compound & space group & case & functional & remark & result \\
\hline
VMnCo$_{6}$ & P$\bar{6}$m2 & - & PBEsol & without LO-TO splitting & highest optical phonon frequency at Γ 320 cm-1 \\
Li$_{3}$Nb$_{2}$S$_{11}$ & C2/c & - & LDA & - & calculated electronic band gap 1.00 eV \\
Hf2TiPd2Ni2Bi4 & Pm & at 8 GPa & vdW-DF-C09 & - & average DOS within approximately ±0.4 eV of the Fermi level 0.556 states/eV per atom \\
ZrSe$_{2}$O$_{6}$ & P$\bar{3}$m1 & - & LDA & - & calculated electronic band gap 3.91 eV \\
CaTiN2 & I-42d & - & HSE06 & - & calculated electronic band gap 3.82 eV \\
Ba4NiBiO8 & Cmmm & +3% uniaxial strain along [001] & PBEsol & - & average DOS within approximately ±0.4 eV of the Fermi level 0.289 states/eV per atom; strain energy E$_{s}$ 6.033 meV atom⁻¹; axial stress under uniaxial loading (tensile positive) 4.167 GPa \\
C$_{4}$Cl$_{3}$CoO$_{4}$Pb & R3 & - & LDA+U & doubtful & m$_{h}$* (harmonic average over directions) 5.545 m₀ \\
Ag$_{2}$Zn$_{2}$AlGaS$_{6}$ & P1 & - & PBEsol & doubtful & one-third of the trace of the high-frequency dielectric tensor 6.671; static refractive index n(0) averaged over directions 2.583 \\